First-principles data

Within DFT-PBE, Sr2CP2Cl2 in C2/m (-3% biaxial strain in the (001) plane, other dimensions held) (remark: without LO-TO splitting) is found to have a highest-frequency Γ mode without LO–TO splitting of 1296 cm^-1.